1. hexagonal BaMg6Zn4 (P-6m2): PBEsol calculated E_gap 0.0 eV
2. Sc5Co4Cu (P4/mmm), (110) surface, 6.5 Å film: r²SCAN WF 3.9 eV
3. Pb5S4Te (Immm): PBEsol heat of formation -0.5 eV atom⁻¹
4. monoclinic Cs2CaCd2Te4 (C2/m), neutral vacancy on the tellurium sublattice (3-fold site), 36-atom supercell: HSE06 calculated largest energy gap near the Fermi level 1.811 eV, calculated HOMO-LUMO energy gap ΔEHL 1.811 eV
5. orthorhombic Y4BSe3 (Cmmm): PBEsol heat of formation -1.5 eV atom⁻¹
6. orthorhombic Ca2AgGa3Al4 (C222), gallium-site germanium (4-fold site), site fraction 1/9: r²SCAN substitution energy 0.2 eV
7. hexagonal MnFe6Ge6 (P6/mmm), germanium-site gallium (site 1 of 3), 16.7% Ga substitution: LDA electronic DOS in a window of about ±0.4 eV centered on the Fermi energy 0.881 states/eV per atom, spin polarization near the Fermi level -45.00 %, net spin magnetic moment per cell 12.58 Bohr magnetons, largest local spin magnetic moment μ_spin 3.460 Bohr magnetons
8. ZnSe (P42/mnm): r²SCAN heat of formation -0.8 eV atom⁻¹ [observed: ZnSe (F-43m): formation enthalpy -163 kJ/mol (298 K)]